Calculated properties

1. LuAlO3 perovskite: DFT-r2SCAN r2SCAN Boltzmann-transport lattice thermal conductivity κ_l along the best-conducting direction at 300 K 11.55 W m⁻¹ K⁻¹, r2SCAN isotope effect P = (κ_pure − κ_nat)/κ_nat on the lattice thermal conductivity at 300 K 0.32 %
2. ordered Mg0.25Zn0.75Te [P-43m, no. 215]: r²SCAN+rVV10 r2SCAN Boltzmann-transport lattice thermal conductivity κ_l along the best-conducting direction at 300 K 12.28 W m⁻¹ K⁻¹
3. PrGaTe2 [P21/m, no. 11]: r²SCAN+rVV10 r2SCAN Boltzmann-transport lattice thermal conductivity κ_l along the best-conducting direction at 300 K 1.22 W m⁻¹ K⁻¹
4. sulvanite Cu3NbS4: DFT-r2SCAN r2SCAN Boltzmann-transport lattice thermal conductivity κ_l along the best-conducting direction at 300 K 4.24 W m⁻¹ K⁻¹
5. clinohedrite (CaZnSiO4·H2O): DFT-r2SCAN r2SCAN Boltzmann-transport lattice thermal conductivity κ_l along the best-conducting direction at 300 K 4.97 W m⁻¹ K⁻¹
6. Ba2Sr2CaTi5O15 [Pm, no. 6]: DFT-r2SCAN r2SCAN Boltzmann-transport lattice thermal conductivity κ_l along the best-conducting direction at 300 K 4.00 W m⁻¹ K⁻¹
7. MgZn2P2 [P-3m1, no. 164]: r²SCAN+rVV10 r2SCAN Boltzmann-transport lattice thermal conductivity κ_l along the best-conducting direction at 300 K 4.35 W m⁻¹ K⁻¹
8. Ba5Bi3O [Fmmm], temperature: 300: DFT-r2SCAN r2SCAN Boltzmann-transport lattice thermal conductivity κ_l along the best-conducting direction at 300 K 0.58 W m⁻¹ K⁻¹, average lattice thermal conductivity κ_L at 300 K without isotope scattering (Boltzmann transport equation, r2SCAN) 0.52 W m⁻¹ K⁻¹, four-phonon contribution to the total scattering rate of heat-carrying phonons at 300 K (BTE, r2SCAN) 19.1 %, r2SCAN BTE mean free path Λ_50 at 50% thermal conductivity accumulation at 300 K 10.7 nm, κ_lat along the a axis at 300 K from the phonon Boltzmann equation in r2SCAN 0.58 W m⁻¹ K⁻¹, b-axis lattice thermal conductivity at 300 K from the Boltzmann transport equation with r2SCAN 0.46 W m⁻¹ K⁻¹
9. NaAlTe2 [I4/mcm, no. 140]: r²SCAN+rVV10 r2SCAN Boltzmann-transport lattice thermal conductivity κ_l along the best-conducting direction at 300 K 1.97 W m⁻¹ K⁻¹
10. CuIn3Se5 [P1, no. 1]: DFT-r2SCAN r2SCAN Boltzmann-transport lattice thermal conductivity κ_l along the best-conducting direction at 300 K 3.46 W m⁻¹ K⁻¹
11. zinc-blende BePo [F-43m, no. 216]: r²SCAN+rVV10 r2SCAN Boltzmann-transport lattice thermal conductivity κ_l along the best-conducting direction at 300 K 53.77 W m⁻¹ K⁻¹
12. alpha-CaZn2(PO4)2: DFT-r2SCAN r2SCAN Boltzmann-transport lattice thermal conductivity κ_l along the best-conducting direction at 300 K 2.54 W m⁻¹ K⁻¹